First-principles data

According to PBEsol, the band of the O-H stretch of OH bonded to Si (the lower in wavenumber of 2 such; one mode per cell) at the reacting site after the step O-SiMe3* + Al2Me6 → O-Al2Me5* + SiMe4 (earlier: SiMe3(NMe2) binds at O-H and loses NMe2 as HNMe2) on Q³ α-cristobalite SiO2(101) surface (4.9 SiOH nm⁻²) (cell area 1.6 nm²) (remark: not checked against measurements; the product may have lower forms) has a surface-normal component of the infrared intensity per cell of 21 km/mol.
According to PBEsol, the band of the bend of SiH bonded to Ge and two Si (2 modes per cell) beside the reacting site before the step B2H6(g) → BH3* + BH3(g) (at two bonded surface atoms (bare Ge and bare Ge)) on otherwise H-covered Si(110) (1.3 nm² cell) (remark: not checked against measurements; rough, from few k-points) has an in-plane infrared intensity Ix + Iy per cell of 510 km/mol.